Calculated properties

DFT (r2SCAN) predicts that orthorhombic Pd3Bi2As (Cmc21) has an optical absorption per unit volume of a small spherical particle in water between 400 and 700 nm of 15 μm²/μm³ and an optical absorption per unit volume of a small spherical particle in water between 700 and 1350 nm of 3.5 μm²/μm³.
DFT (r2SCAN) predicts that orthorhombic SrRh3Ge2 (Imma) has an optical absorption per unit volume of a small spherical particle in water between 400 and 700 nm of 21 μm²/μm³ and an optical absorption per unit volume of a small spherical particle in water between 700 and 1350 nm of 5.0 μm²/μm³.
DFT (r2SCAN) predicts that Ta3AuC2 (P63/mmc) has an optical absorption per unit volume of a small spherical particle in water between 400 and 700 nm of 15 μm²/μm³ and an optical absorption per unit volume of a small spherical particle in water between 700 and 1350 nm of 4.7 μm²/μm³.
DFT (r2SCAN) gives orthorhombic LaRe2Si2 (Imma) an optical absorption per unit volume of a small spherical particle in water between 400 and 700 nm of 8.2 μm²/μm³ and an optical absorption per unit volume of a small spherical particle in water between 700 and 1350 nm of 3.4 μm²/μm³.
DFT (r2SCAN) gives cubic Ba4CaTa3O12 (Im-3m) an optical absorption per unit volume of a small spherical particle in water between 400 and 700 nm of 1.1 μm²/μm³ and an optical absorption per unit volume of a small spherical particle in water between 700 and 1350 nm of 2.6 μm²/μm³.
r2SCAN+rVV10 gives orthorhombic RbSrSnSe3 (Cmcm) an optical absorption per unit volume of a small spherical particle in water between 400 and 700 nm of 4.3 μm²/μm³ and an optical absorption per unit volume of a small spherical particle in water between 700 and 1350 nm of 14 μm²/μm³.
r2SCAN+rVV10 gives SrGeP (P4/nmm) an optical absorption per unit volume of a small spherical particle in water between 400 and 700 nm of 20 μm²/μm³ and an optical absorption per unit volume of a small spherical particle in water between 700 and 1350 nm of 14 μm²/μm³.
DFT (r2SCAN) predicts that Cu2ZnSbS4 (I-42m) has an optical absorption per unit volume of a small spherical particle in water between 400 and 700 nm of 8.0 μm²/μm³ and an optical absorption per unit volume of a small spherical particle in water between 700 and 1350 nm of 4.9 μm²/μm³.
DFT (r2SCAN) predicts that orthorhombic YPd4Sn (Pbam) has an optical absorption per unit volume of a small spherical particle in water between 400 and 700 nm of 20 μm²/μm³ and an optical absorption per unit volume of a small spherical particle in water between 700 and 1350 nm of 5.8 μm²/μm³.
DFT (r2SCAN) gives cubic LaNi4P12 (Im-3) an optical absorption per unit volume of a small spherical particle in water between 400 and 700 nm of 13 μm²/μm³ and an optical absorption per unit volume of a small spherical particle in water between 700 and 1350 nm of 5.5 μm²/μm³.
DFT (r2SCAN) gives tetragonal La2ScRh4Sn3 (P-4m2) an optical absorption per unit volume of a small spherical particle in water between 400 and 700 nm of 15 μm²/μm³ and an optical absorption per unit volume of a small spherical particle in water between 700 and 1350 nm of 6.8 μm²/μm³.
DFT (r2SCAN) gives CaRh3Si2 (Imma) an optical absorption per unit volume of a small spherical particle in water between 400 and 700 nm of 22 μm²/μm³ and an optical absorption per unit volume of a small spherical particle in water between 700 and 1350 nm of 4.9 μm²/μm³.